Computed values

r2SCAN+rVV10 predicts that Rb3AuO in P63/mmc has a field gradient Vzz (Au) of -2.08 ×10²¹ V/m² and a field gradient's asymmetry (Au) of 0.00. r2SCAN+rVV10 predicts that AgIrTe4 in No. 10 has a field gradient Vzz (Ir) of 7.94 ×10²¹ V/m², a field gradient's asymmetry (Ir) of 0.13, a quadrupole coupling size (Ir) of 157 MHz and a highest NQR line (Ir) of 78.6 MHz. r²SCAN predicts that KHgF4 in No. 140 has a field gradient Vzz (Hg) of 25.5 ×10²¹ V/m² and a field gradient's asymmetry (Hg) of 0.39. r²SCAN gives Sr4Au2Zn in No. 166 a field gradient Vzz (Au) of -11.5 ×10²¹ V/m², a field gradient's asymmetry (Au) of 0.00, a quadrupole coupling size (Au) of 152 MHz and a highest NQR line (Au) of 76.0 MHz. r²SCAN predicts that Fe4Pd5Pt4 in No. 87 has a field gradient Vzz (Pt) of 4.40 ×10²¹ V/m² and a field gradient's asymmetry (Pt) of 0.13. r²SCAN predicts that UOs2 in No. 227 has a field gradient Vzz (Os) of -24.3 ×10²¹ V/m², a field gradient's asymmetry (Os) of 0.00, a quadrupole coupling size (Os) of 506 MHz and a highest NQR line (Os) of 253 MHz. r²SCAN gives Zr6CoPt2 in No. 38 a field gradient Vzz (Pt) of 25.5 ×10²¹ V/m² and a field gradient's asymmetry (Pt) of 0.92. r²SCAN predicts that Ca6IrZn2 in No. 14 has a field gradient Vzz (Ir) of 5.60 ×10²¹ V/m², a field gradient's asymmetry (Ir) of 0.55, a quadrupole coupling size (Ir) of 110 MHz and a highest NQR line (Ir) of 58.0 MHz. r²SCAN gives Gd2YPt2CuIn3 in Amm2 a field gradient Vzz (Pt) of 38.2 ×10²¹ V/m² and a field gradient's asymmetry (Pt) of 0.09. r²SCAN gives AgAu2Zn2 in C2/m a field gradient Vzz (Au) of -6.19 ×10²¹ V/m², a field gradient's asymmetry (Au) of 0.66, a quadrupole coupling size (Au) of 81.8 MHz and a highest NQR line (Au) of 43.8 MHz. r2SCAN+rVV10 predicts that C6H18HgMnN4Sb2Se5 in P-1 has a field gradient Vzz (Hg) of 23.0 ×10²¹ V/m², a field gradient's asymmetry (Hg) of 0.64, a quadrupole coupling size (Hg) of 216 MHz and a highest NQR line (Hg) of 115 MHz. r²SCAN gives Y5RuIr2 in Pbam a field gradient Vzz (Ir) of -7.11 ×10²¹ V/m² and a field gradient's asymmetry (Ir) of 0.23.